Simulation summary

Sc6In2N (Fm-3m), +3% biaxial strain in the (111) plane / PET-OMat-S (machine-learned potential) / elastic strain energy: 18.81 meV atom⁻¹ / average in-plane stress (tensile positive): 4.616 GPa
SbSeCl (C2) / r²SCAN+D3(BJ) (remark: doubtful: it includes the strain energy of another functional's geometry) / formation enthalpy: -0.50 eV atom⁻¹
Cu2CoSnS4 (I-42m) / WC (remark: not the ground state) / magnetic moment: 0.31 μB per atom
V2Ni5Pd5 (Pmmm) / r²SCAN / ρ_calc: 10.08 g/cc / average distance from each atom to its closest neighbor: 2.549 angstrom / a: 3.619 angstrom / b-axis length: 3.788 angstrom / c lattice constant: 11.15 angstrom / average distance from the V site to its 12 nearest neighbors: 2.594 angstrom
Ni3Ge (P6_3/mmc) / LDA / DOS within ~0.2 eV of E_F: 0.655 states/eV per atom
Ce2Pt4ZnSn3 (P-4m2), -2.25% biaxial strain in the (110) plane / PET-OMat-S (machine-learned potential) / elastic strain energy: 0.410 meV atom⁻¹ / average in-plane stress (tensile positive): -0.212 GPa
SnB2VO6 (R-3), -2.4% uniaxial strain along [0001] / r²SCAN / magnetic moment: 0.10 μB per atom
Sr5Ga5Pb (P-6m2) / PET-MAD-S 1.6 (machine-learned potential) (remark: without LO-TO splitting) / highest-frequency Γ mode without LO–TO splitting: 195 cm-1